DFT results

formula	symmetry	system	theory	dual-sign Seebeck coefficient at 900 K [μV/K]
Bi1 Ge1 Te3	#148	temperature: 900, bands: hse06, doping: 20	Boltzmann transport in two models of scattering (r²SCAN's bands fitted to HSE06's, with spin-orbit coupling)	0.0
S1 Sn2 Te1	#31	temperature: 900, bands: hse06, doping: 19	Boltzmann transport in two models of scattering (r²SCAN's bands fitted to HSE06's, with spin-orbit coupling)	346
Ag2 O3 Pd1	#155	temperature: 900, bands: hse06, doping: 19	Boltzmann transport in two models of scattering (r²SCAN's bands fitted to HSE06's, with spin-orbit coupling)	-345
AgGa3Sb2Te2	P-4m2	temperature: 900, bands: hse06, doping: 19	Boltzmann transport in two models of scattering (r²SCAN's bands fitted to HSE06's, with spin-orbit coupling)	-190